Computed values

compound; space group; system; functional; result
monoclinic TiMo2C2; C2/c, #15; -; DFT-r2SCAN; "L* 78; a* (CIELAB colour) 0.00; CIELAB b* 3; CIELAB chroma C* 3"
La2Ni4ZnGe3; P-4m2; -; DFT-r2SCAN; "modulus of rigidity 38.0 GPa; Young's modulus 103 GPa; Poisson's coefficient ν 0.35; crystal density 7.76 g/cc; bulk modulus under hydrostatic loading 117 GPa; A_U 1.3"
orthorhombic K5MnH8; Cmmm, #65; -; r²SCAN shifted to the HSE06 gap; "a-axis refractive index at 589 nm 1.57; refractive index n_b at 589 nm 1.58; index of refraction along c at a wavelength of 589 nm 1.58"
KPuTe4; P4/nbm; -; r²SCAN+rVV10; valence-band separation E_v1 − E_v2 within the VBM spin channel 0.00 eV
trigonal PbCdZnCl6; P-31c, #163; -; r²SCAN+rVV10; formation energy -1.40 eV/atom
monoclinic AuSbSe; C2/c, #15; -; r²SCAN+rVV10; "average Bader volume of Au 23.6 Å³; average Bader volume of Sb 24.5 Å³; average Bader volume of Se 25.4 Å³"
Ag2Ni3Cl8; C2/m; -; DFT-HSE06; theoretical E_g (direct) 3.57 eV
tetragonal Ag2AuSn; I-4m2, #119; -; DFT-r2SCAN; "imaginary part of the dielectric constant due to interband transitions at 0.5 eV 73; imaginary part of the dielectric constant due to interband transitions at 0.75 eV 73; imaginary part of the dielectric constant due to interband transitions at 1 eV 54; imaginary part of the dielectric constant due to interband transitions at 1.25 eV 33; imaginary part of the dielectric constant due to interband transitions at 1.5 eV 25; imaginary part of the dielectric constant due to interband transitions at 2 eV 19"
orthorhombic TiPdIn2; Cmcm, #63; -; DFT-r2SCAN; "PDOS(E_F) of titanium 3d orbitals per eV per atom of Ti 0.93; PDOS(E_F) of palladium 4d orbitals per eV per atom of Pd 0.12; PDOS(E_F) of indium 5s orbitals per eV per atom of In 0.020; PDOS(E_F) of indium 5p orbitals per eV per atom of In 0.14"
tetragonal RbRa4F10; I4/mmm, #139; -; DFT-r2SCAN; "Bader partial charge averaged over Rb sites 0.91 e; Bader partial charge averaged over Ra sites 1.77 e; Bader partial charge averaged over F sites -0.80 e"
cubic Ra2ZrSnO6; Fm-3m, #225; tin-119 Mössbauer spectra; DFT-r2SCAN; "Sn isomer shift relative to CaSnO3 or SnO2 0.12 mm/s; quadrupole splitting ΔE_Q of Sn 0.00 mm/s"
PdC10N2H8Br2Cl2; P-1; -; r²SCAN+rVV10; electron band mass 20.00 m_e